First-principles data

ωB97M-V//r²SCAN+rVV10 run on acetylacetone (enol) adsorbed on amorphous SiO2 with 4.1 Si-CH3 per nm², coverage 0.69 per nm², reacted: C6H11O2 (with CH3 from the surface, on Si), 1 O-H bond opened and 1 C-C and 1 O-H bonds formed (remark: not checked against measurements; one small patch, and a learned potential made the glass; other products may be lower) finished: E_ads for reactive adsorption from the gas phase (negative if exothermic) = -1.68 eV
HSE06-D3//r²SCAN+rVV10 run on CO on OH/H-terminated Si(100)-(2×1), one of each per dimer, with the OH groups all on one side of the dimer row, coverage 0.85 per nm², reacted: its C on 2 Si, inserted into a surface bond, and in the surface 1 Si-Si bond opened (remark: not checked against measurements; other products may be lower) finished: E_ads for reactive adsorption from the gas phase (negative if exothermic) = -0.40 eV